First-principles data

When AuNaI2 [Pmmn, orthorhombic] is calculated with hybrid DFT (HSE06), the average volume per atom is 39 Å^3/atom.
We ran r2SCAN+rVV10 on GaTeI [Pnnm, orthorhombic] and found that its largest principal effective mass of holes is 38.89 m_0, its vertical energy spacing from the valence band edge to the next band below is 0.01 eV, its minimum CB to CB+1 separation ΔE_min around the CBM is 0.00 eV, its minimum splitting between the top two valence bands near the VBM is 0.00 eV, its energy separation between the CBM and the opposite-spin conduction band edge is 0.00 eV and its splitting between the spin-up and spin-down valence band maxima is 0.00 eV.
We ran r2SCAN+rVV10 on TlIBrF [P2_1/m, monoclinic] and found that its static relative permittivity is 12.
When manganese selenide [P4/nmm, tetragonal] is calculated with r2SCAN+rVV10, the D_calc is 4.80 g/cm3 and the cohesive energy Ec is 3.96 eV/atom. Experimentally, MnSe (Fm-3m) has a density of 5.45 g/cm³ and a cohesive energy of 680 kJ/mol (heats of formation).
We ran DFT (r2SCAN) on Al5Ni3Mo4B4 [Pmm2, orthorhombic] and found that its shear elastic modulus is 120.4 GPa and its E is 303 GPa.
When rock-salt potassium chloride [Fm-3m, cubic] is calculated with hybrid DFT (HSE06), the total magnetic moment per atom is 0.0 μB per atom.
We ran DFT (r2SCAN) on AlInMg3Li [P4mm, tetragonal] and found that its calculated bandgap energy is 0.0 eV.
We ran r2SCAN+rVV10 on MoBa3O3N2 [Fmm2, orthorhombic] and found that its total magnetic moment per atom is 0.0 μB per atom.
We ran DFT-PBE on Li3Ga [Pm-3m] and found that its formation energy from the elements is -0.2 eV/atom.
We ran DFT (r2SCAN) on InCuGeSe4 [I-4, tetragonal] and found that its r2SCAN-calculated ε_inf is 9.18.
We ran r2SCAN+rVV10 on K2PdCl4 [P4/mmm] and found that its electron effective mass for density of states calculations is 1.54 m_0, its m*e along the lightest axis is 0.74 m_0, its effective electron mass mn* in the direction of largest mass is 8.15 m_0, its splitting between the lowest and next conduction bands at the conduction band minimum is 4.93 eV, its m*_DOS,h is 6.12 m_0 and its smallest principal effective mass of holes is 1.07 m_0.
When BaRhP [P213] is calculated with DFT (r2SCAN), the D_calc is 6.56 g/cm3, the energy above the convex hull of competing phases is -122 meV per atom, the cohesive energy Ec is 4.75 eV/atom and the Fermi-level density of states is 0.27 per eV per atom.